Simulation summary

crystal & symmetry & functional & result \\
\hline
triclinic MnFe$_5$P$_6$O$_{24}$ & P1 & r²SCAN+U & electrons per atom (filled shells, O 2p) 5.1; band centre from the valence band top (filled shells, O 2p) -3.67 eV \\
orthorhombic CrPdAgO$_4$ & Imma & r²SCAN+U & electrons per atom (filled shells, Ag 4d) 9.7; band centre from the valence band top (filled shells, Ag 4d) -1.98 eV; electrons per atom (filled shells, Pd 4d) 8.0; band centre from the valence band top (filled shells, Pd 4d) -3.97 eV; electrons per atom (filled shells, Cr 3d) 4.1; band centre from the valence band top (filled shells, Cr 3d) -2.35 eV \\
SrRh2SnSb & P4/nmm & r²SCAN & electrons per atom (filled shells, Rh 4d) 8.6; band centre from the Fermi level (filled shells, Rh 4d) -2.46 eV; electrons per atom (filled shells, Sn 5s) 1.4; band centre from the Fermi level (filled shells, Sn 5s) -7.77 eV; electrons per atom (filled shells, Sn 5p) 2.8; band centre from the Fermi level (filled shells, Sn 5p) -3.10 eV \\
tetragonal Ir$_2$Ni$_4$Ca & I4/mmm & r²SCAN & electrons per atom (filled shells, Ni 3d) 8.9; band centre from the Fermi level (filled shells, Ni 3d) -1.76 eV; electrons per atom (filled shells, Ir 5d) 8.0; band centre from the Fermi level (filled shells, Ir 5d) -3.55 eV \\